DFT results

## Rb2HgPaCl6 (R3)
r2SCAN+rVV10 results
calculated least direct gap: 1.35 eV
calculated band gap with spin-orbit coupling: 1.09 eV

## monoclinic Mn2Zn3Si4O14 (C2/c, monoclinic)
HSE06 hybrid DFT results
calculated least direct gap: 3.53 eV

## monoclinic FeSiO3 (C2/c, monoclinic)
HSE06 hybrid DFT results
calculated least direct gap: 3.18 eV

## orthorhombic AlNaK2Sb2 (Ibam, orthorhombic)
HSE06 hybrid DFT results
calculated least direct gap: 1.81 eV
calculated band gap with spin-orbit coupling: 1.50 eV
calculated least direct gap with spin-orbit coupling: 1.72 eV

## K3Pm2YSe6 (C2/m)
HSE06 hybrid DFT results
remark: 4f levels left out
calculated least direct gap: 3.14 eV

## orthorhombic FeCa3N3 (Cmcm, orthorhombic)
HSE06 hybrid DFT results
calculated least direct gap: 1.69 eV

## trigonal Na2RuO6H6 (P-3, trigonal)
HSE06 hybrid DFT results
calculated least direct gap: 2.30 eV

## SrAl2O(BO3)2 (R-3c)
HSE06 hybrid DFT results
calculated least direct gap: 6.42 eV
calculated band gap with spin-orbit coupling: 6.41 eV

## trigonal AlMgRbCl6 (P-31c, trigonal)
r2SCAN+rVV10 results
calculated least direct gap: 5.88 eV

## Ti4OTe9I4 (C2/c)
HSE06 hybrid DFT results
calculated least direct gap: 1.33 eV
calculated band gap with spin-orbit coupling: 1.05 eV
calculated least direct gap with spin-orbit coupling: 1.18 eV

## orthorhombic VAgRb2S4 (Fddd, orthorhombic)
GW (G0W0 from r2SCAN) results
calculated least direct gap: 2.89 eV
quasiparticle weight at valence top: 0.74
quasiparticle weight at conduction bottom: 0.70
calculated band gap with spin-orbit coupling: 2.80 eV
calculated least direct gap with spin-orbit coupling: 2.89 eV

## orthorhombic ordered K0.5Li0.5CuCl2 (I222, orthorhombic)
r2SCAN+rVV10 results
calculated least direct gap: 3.18 eV